α-cristobalite SiO2(101) with 4.9 single silanols per nm², band of the Si-O stretch of OH bonded to Hf and Si (one mode per cell) at the reacting site after the step O-HfI3* + H → O-HfI2* + HI (earlier: HfI4 binds at O-H and loses I as HI), 1.6 nm² cell; PBEsol (remark: not checked against measurements; the product may have lower forms; less sure, as it couples to atoms that were held); infrared intensity (per cell, field normal to the surface) 40 km/mol
β-Si3N4(0001) with 6.0 NH2 and 6.0 NH per nm², band of the wag of NH2 bonded to Hf and Si (mixed with the skeletal bend at Si bonded to four N; the lower in wavenumber of 2 such; one mode per cell) at the reacting site before the step N-H* + N-Hf(NH2)3* → (N)2Hf(NH2)2* + NH3 (earlier: HfCl4 binds at N-H and loses Cl as HCl, then NH3 replaces the grafted group's Cl with NH2, releasing HCl (three times)), 1.5 nm² cell; r²SCAN+rVV10 (remark: not checked against measurements; less sure, as it couples to atoms that were held); infrared intensity (per cell, field normal to the surface) 0.0 km/mol
clean 2×1-reconstructed Si(001) surface, band of the antisymmetric Si-H stretch of SiH3 bonded to Sn (one mode per cell) at the reacting site after the step SiH4(g) → SiH3* + H* (at the two atoms of one dimer (bare Si and bare Sn)), cell covering 2.4 square nanometres; r²SCAN+rVV10 (remark: not checked against measurements; the product may have lower forms); infrared intensity (per cell, field normal to the surface) 0.2 km/mol